monoclinic Pt4B3 in C2/c by r2SCAN meta-GGA → bulk resistivity at room temperature 30.6 micro-ohm cm
monoclinic MgGaF5 in C2/c by r²SCAN0 → calculated smallest direct band-gap energy Eg,dir 9.65 eV, theoretical density 3.85 g/cc, decomposition energy ΔEd (compound minus competing phases) 70 meV/atom
cubic La2Bi2O7 in Fd-3m by r2SCAN meta-GGA → formation enthalpy -2.29 eV/atom
orthorhombic CsAgThS3 in Cmcm, temperature: 300 by Boltzmann equation in PET-OMat, on a structure that the potential relaxed and DFT didn't → proportion of lattice thermal conductivity due to interband phonon tunnelling at 300 K (Boltzmann transport, machine-learned interatomic potential) 7.02 %, relative contribution of four-phonon processes to the scattering of heat-carrying modes at 300 K, from the Boltzmann transport equation with a machine-learned potential 19.8 %, MLIP-BTE mean free path Λ50 at 50% thermal conductivity accumulation at 300 K 9.8 nm, aa component of the lattice thermal conductivity tensor at 300 K (phonon Boltzmann equation, ML interatomic potential) 2.23 W/m·K, phononic thermal conductivity κph parallel to the crystallographic b axis at 300 K from the BTE with a machine learning potential (MLP) 0.38 W/m·K, lattice thermal conductivity along [001] at 300 K obtained by solving the BTE with MLIP force constants 1.41 W/m·K
tetragonal Pd4Au5 in I4/mmm, (100) slab by r2SCAN meta-GGA → E_vac − EF 5.15 eV
monoclinic MgZn4O5 in Cm by HSE06 hybrid DFT → volume 11.9 Å³ per atom
rhombohedral HgZnS2 in R3m, (11-20) slab by r2SCAN meta-GGA → valence band maximum below the vacuum level 5.89 eV
tetragonal Pd6GaAl in P4/mmm, (100) slab by r2SCAN meta-GGA → surface energy per unit area 1.52 J/m^2
monoclinic NaSb in P21/c by derived from AMSET without the carriers' screening of phonons (r²SCAN's bands fitted to HSE06's, with spin-orbit coupling), and from the phonons' Boltzmann equation (r²SCAN) → maximum p-type thermoelectric figure of merit at 600 K (κL scaled from 300 K) 0.981
tetragonal SrCu2O4 in I41/amd by r²SCAN+U → formation enthalpy -1.33 eV/atom
MnFeGa in Pnma, (100) surface by r2SCAN meta-GGA → surface energy per unit area 1.67 J/m^2
As10Se3 in R-3m, (0001) surface by r²SCAN+D4 → surface energy per unit area 0.16 J/m^2
triclinic KNa2BaFeTi3Si4O18 in P1 by r²SCAN+U → formation enthalpy -2.98 eV/atom
cubic Cr3IrN in Pm-3m by r2SCAN meta-GGA → formation enthalpy -0.35 eV/atom
Mg2Si2As3P in C2 by Boltzmann equation in r²SCAN → relative coherence contribution to the lattice thermal conductivity at 300 K (r2SCAN) 0.33 %, κL anisotropy (max/min) at 300 K from the r²SCAN phonon BTE 1.08, smallest principal value of the lattice thermal conductivity tensor at 300 K from the Boltzmann transport equation with r²SCAN 17.02 W/m·K, mean relative phonon linewidth at 300 K (r2SCAN) 0.6 %, mean κ_lat at T = 300 K obtained by solving the phonon Boltzmann equation with r2SCAN force constants 17.66 W/m·K
rhombohedral Zn2Fe3GaO8 in R-3m by r²SCAN+U (remark: without LO-TO splitting) → highest-frequency Γ mode without LO–TO splitting 673 cm^-1